- (2×1) Si₀.₅Ge₀.₅(100) with one hydrogen atom chemisorbed on each atom of the surface dimers, etch step (*Ge)(*Si)(*SiH)GeF + HF(g) + H2O(g) → (*Ge)(*SiH)GeF2 + *SiH + H2O(g) (HF breaking the Ge-Si back bond, with H2O as the proton's relay), Ge site, starting neighbours F 1.77 Å, Si 2.40 Å, Si 2.47 Å, Ge 2.44 Å, the 2.40 Å bond breaks, 1.22 nm² surface cell: HSE06-D3(BJ)//r2SCAN+rVV10 (remark: its k-points omit Γ, so the gap may be too wide; one random arrangement of the alloy) position of the slab's lowest empty electronic level after the step and loss of any gaseous product (vacuum level set to zero) -3.72 eV
- hydroxylated α-Al₂O₃(0001) with 5.1 terminal and 5.1 bridging OH per nm², reaction O-H* + InMe3 → O-InMe2* + CH4 (first ligand exchange), 1.37 nm² surface cell: HSE06-D3(BJ)//r2SCAN+rVV10 slab ε_LUMO referenced to the vacuum level (after the step, any evolved gas removed) -1.38 eV
- β-Si3N4(0001) with 6.0 NH2 and 6.0 NH per nm², reaction N-SiH(NMe2)2* + N → N-SiH(NMe2)(NMeCH2)* + NH (hydrogen abstraction by a radical; following N-H* + SiH(NMe2)3 → N-SiH(NMe2)2* + HNMe2; the grafted Si is bonded to one NH of the surface), 1.50 nm² cell: HSE06-D3(BJ)//r2SCAN+rVV10 slab ε_LUMO referenced to the vacuum level (after the step, any evolved gas removed) -0.98 eV
- H-terminated Si(100)-(2×1) (one H per dimer atom), etch step (*Si)2(*SiH)Si• + HCl(g) → (*Si)2(*SiH)SiCl + H(g) (the dangling bond taking Cl from HCl), 1.18 nm² supercell: HSE06-D3(BJ)//r2SCAN+rVV10 (remark: its k-points omit Γ, so the gap may be too wide) position of the slab's lowest empty electronic level after the step and loss of any gaseous product (vacuum level set to zero) -3.61 eV